a monoclinic Sr2ZnPBi(010) slab in P2_1/m (8.9 Å thick) was studied in PBEsol, where its surface energy equals 0.78 J/m².

Within PBEsol, a tetragonal Ni4Pd4Rh(110) slab in I4/mmm (5.6 Å thick) is found to have a surface energy of 1.92 J/m².

Within MS1, a monoclinic TaLuO4(110) slab in C2/m (11.3 Å thick) (remark: doubtful: it includes the strain energy of another functional's geometry) is found to have a surface energy of 0.67 J/m².

Within r2SCAN, the (11-20) surface of Sc4SnBiN2 in P-6m2 (5.0 Å film) is found to have a surface energy of 1.29 J/m².